Computed values

formula, system, method, remark, most stable charge state for EF at the valence band maximum of orthorhombic Hf0.5Zr0.5O2 [e], preferred charge state with EF at the bottom of the conduction band of orthorhombic Hf0.5Zr0.5O2 [e]
O vacancy with added H near the interface of orthorhombic Hf0.5Zr0.5O2(100) on amorphous SiO2, "in orthorhombic Hf0.5Zr0.5O2, 0.3 Å from interface 1", HISS, one site in one model; shallow levels aren't counted; the passivant doesn't stay bonded at the defect; includes a wider rearrangement of the stack; its depth differs with its charge, 3, -1